When bulk GaSb (F-43m) in which Mg substitutes for 6.25% of the Ga (N_Mg = 1.1×10²¹ cm⁻³) (neutral dopants in a periodic supercell, undoped r2SCAN+rVV10 lattice parameters) is calculated with r²SCAN (remark: not checked against measurements), the change in the hole Fermi energy due to spin-orbit coupling (measured down from the valence band edge, rigid-band undoped host, same hole count) is 0.197 eV. When Re-substituted 2H-MoS2 (P63/mmc, 2% of Mo replaced, N_Re = 3.7×10²⁰ cm⁻³) (bulk layered solid, periodic dopant array in the neutral charge state, lattice constrained to that of the undoped solid (r2SCAN+rVV10)) is calculated with r²SCAN on r²SCAN+rVV10 geometries (remark: not checked against measurements), the shift of the Fermi level relative to the conduction band edge due to spin-orbit coupling (rigid-band undoped host, same electron count) is 0.000 eV. When MgZnO2:Mo (space group Pmc2₁) with Mo substituting 6.25% of Mg, [Mo_Mg] = 1.3×10²¹ cm⁻³ (ordered alloy, periodic array of neutral dopants, at the undoped r2SCAN lattice, site symmetry 1) is calculated with r²SCAN (remark: not checked against measurements; another form is close in energy, and other methods may prefer it), the shift of the Fermi level relative to the conduction band edge due to spin-orbit coupling (rigid-band undoped host, same electron count) is 0.000 eV.